Computed values

When a Zn atom (bonded to 4 O; 2.46 Å from the defect) at interstitial H (charge -1; as a hydroxyl; nearest metals Zn at 2.5 Å, Zn at 2.5 Å, Zn at 2.5 Å, Zn at 2.6 Å and Zn at 3.1 Å) in indium zinc oxide (amorphous, 1 In per 5 Zn) is calculated with r2SCAN meta-GGA (remark: not checked against measurements; a learned potential made the glass; it may ionize in a larger cell; metals trap two of the electrons, and in HSE06 such forms are almost never as stable as charge +1; without the cell's charged background, about 0.2 eV higher per unit of positive charge; with the core hole its sign may differ), the initial-state Zn 1s binding-energy shift (relative to its element's mean in the defect-free film) is -0.36 eV and the initial-state Zn 1s binding-energy shift (relative to the same atom without the defect) is -0.49 eV.
We ran r2SCAN meta-GGA on a Zn atom (bonded to 4 O; 2.80 Å from the defect) at interstitial H (charge -1; as H on metal; nearest metals Zn at 1.6 Å, Zn at 1.7 Å, Zn at 2.8 Å, Zn at 3.1 Å and Zn at 3.2 Å) in gallium zinc oxide (amorphous, 1 Ga per 5 Zn) (remark: such values missed their lab check; a learned potential made the glass; usually not the lowest form at this charge; includes a lasting rearrangement of the glass) and found that its quadrupole coupling C_Q of ⁶⁷Zn is 27.3 MHz and its field-gradient asymmetry η is 0.34.
We ran DFT (PBEsol) on a Ni interstitial in beta-SiC (charge +1, 1 unpaired electron) and found that its distance from Ni to C (the nearest C among the neighbors of Ni and of its starting site) is 1.93 Å, its distance from Ni to C (the 2nd to 3rd nearest C among the neighbors of Ni and of its starting site) is 1.95 Å, its distance from Ni to C (the 4th nearest C among the neighbors of Ni and of its starting site) is 2.04 Å, its distance from Ni to Si (the 2 nearest Si among the neighbors of Ni and of its starting site) is 2.24 Å, its distance from Ni to Si (the 3rd nearest Si among the neighbors of Ni and of its starting site) is 2.25 Å and its distance from Ni to Si (the 4th to 6th nearest Si among the neighbors of Ni and of its starting site) is 2.33 Å.
When the elementary step CO2* → CO* + O* on CO-precovered Ru(10-15) (8.9 CO/nm²) (1.35 nm² cell) is calculated with optB88-vdW//rev-vdW-DF2 (remark: not checked against measurements; the layer rearranges into a higher form than its reference, and a lower one may exist; the search may have missed a lower arrangement of the layer), the reaction energy (each species adsorbed separately) is -0.33 eV.
When a short-circuited Pt(111)/Hf0.5Zr0.5O2(111)/Pt(111) capacitor with the film in the ferroelectric Pca2_1 phase (6 cation planes thick, ordered alloy, fcc Pt strained to fit the film, abrupt single-domain model, polarization counted from cubic fluorite, with 1/2 H added for each outermost cation at its top interface) is calculated with LDA on r2SCAN+rVV10 geometries (remark: not checked against measurements; an electrode reconstructed), the difference between the polarities in the two interfaces' mean electron barrier (polarized up minus down) is 0.07 eV and the energy difference between the polarities (polarized up minus down) is 0.07 J/m².
We ran HSE06 hybrid DFT on Pd_i diffusion in ZnO (path: the lowest for long-range travel within one plane, charge +1) (remark: a rival form or path lies close; the supercell may bias an open shell's anisotropy; not checked against measurements) and found that its slope of the migration barrier with tensile biaxial strain in the (001) plane is -62 meV/%, its slope of the migration barrier with tensile strain under uniaxial stress along [100] (minimum over orientations) is -40 meV/% and its slope of the migration barrier with tensile strain under uniaxial stress along [100] (maximum over orientations) is 28 meV/%.
When the metathesis reaction MoO2Cl2 + In(CH3)3 → MoO2(CH3)Cl + In(CH3)2Cl in the gas phase is calculated with ωB97M-V//ωB97X-D3(BJ) (remark: not checked against measurements; DFT didn't confirm the whole path; part of the path wasn't followed, so the barrier may be higher), the transition-state enthalpy at 298 K (relative to the separated reactants, singlet path) is -4.1 kJ/mol.
We ran optB88-vdW//rev-vdW-DF2 on MoF6 adsorbed on Si-terminated Mo3Si(110) precovered with 17.7 Mo per nm² (1.35 nm² cell) (remark: the same calculation in rev-vdW-DF2 missed its lab check on clean surfaces; it may split as it lands) and found that its adsorption energy (negative if bound) is -5.68 eV.
When interstitial O near the a-Al2O3/a-SiO2 interface (5.5 Å into the amorphous SiO2 from interface 1, bonded to 2 Si at charge +1, bonded to 2 Si at charge -2) is calculated with HSE06 hybrid DFT (remark: one site in one model; the defect moves or rebonds away from this site), the net spin moment (charge state +1) is 1 μB, the length of the O atom's shortest bond, to Si (charge state +1) is 1.560 Å, the intrinsic atomic orbital (IAO) charge of the O atom (charge state +1) is -0.90 e and the largest Hirshfeld spin of one atom, on O (charge state +1) is 0.47 μB.
When diffusion of the pair of substitutional W and a vacancy on Ni sites along the (011) twin boundary in MnP-type NiSi is calculated with r2SCAN meta-GGA (remark: not checked against measurements), the migration barrier (along [100]) is 2.42 eV, the migration barrier (along [01-1]) is 2.42 eV, the migration barrier in the easiest direction minus the bulk's is 0.22 eV and the migration barrier in the easiest direction minus the bulk's, plus the segregation energy is -0.26 eV.
We ran r2SCAN on HSE06 geometries on an Ag dopant on a Ti site in rutile (TiO2) (charge 0, spin 1/2, about D2h symmetry, nucleus: O with 3 Ti at 1.95 to 1.97 Å, 4.54 Å from the atom with the most spin, mean of 2 alike) (remark: this charge is never the stable one; in a test radical the isotropic part was over 25% off the all-electron value) and found that its isotropic ¹⁷O hyperfine coupling a is -5.97 MHz and its axial ¹⁷O hyperfine coupling b (A∥ = a + 2b) is -1.85 MHz.
We ran transition-state theory on r2SCAN+rVV10 on the ligand transfer F* + SiHCl(CH3)2 → H* + SiFCl(CH3)2, which hands H to a top Hf atom (originally bonded to 5 F and 3 O) on fluorinated (-111) facet of m-HfO2 carrying 18.3 F per square nanometre (1.31 nm² cell) (remark: this method missed its lab check on barriers; the products lie above the transition state; the starting site has a lower form; the surface is metastable, as it has a lower form) and found that its log10 of the rate of crossing the barrier in s⁻¹ (from the gas at 1 Torr, per free site, 150 °C) is -7.3, its log10 of the rate of crossing the barrier in s⁻¹ (from the gas at 1 Torr, per free site, 250 °C) is -6.0, its log10 of the rate of crossing the barrier in s⁻¹ (from the gas at 1 Torr, per free site, 350 °C) is -5.1, its log10 of the rate constant of crossing the barrier in s⁻¹ (from the adsorbed state, 150 °C) is -1.9, its log10 of the rate constant of crossing the barrier in s⁻¹ (from the adsorbed state, 250 °C) is 0.6 and its log10 of the rate constant of crossing the barrier in s⁻¹ (from the adsorbed state, 350 °C) is 2.4.